When self-trapped holes (a peroxide at charge +2) in amorphous In-Zn oxide (In:Zn = 5:1) is calculated with HSE06 (relaxed in HSE06) (remark: a learned potential made the glass; not checked against measurements, and a related check on crystals missed), the standard deviation σ of the defect transition level between charge states +2 and 0, over sites at the VB top is 0.26 eV, the standard deviation σ of the defect transition level between charge states +2 and +1, over sites at the VB top is 0.66 eV, the standard deviation σ of the defect transition level between charge states +1 and 0, over sites at the VB top is 0.19 eV, the standard deviation σ of the height of the (+2/0) defect transition level above the valence band edge, over sites at the VB top is 0.28 eV, the standard deviation σ of the height of the (+2/+1) defect transition level above the valence band edge, over sites at the VB top is 0.68 eV and the standard deviation σ of the height of the (+1/0) defect transition level above the valence band edge, over sites at the VB top is 0.18 eV.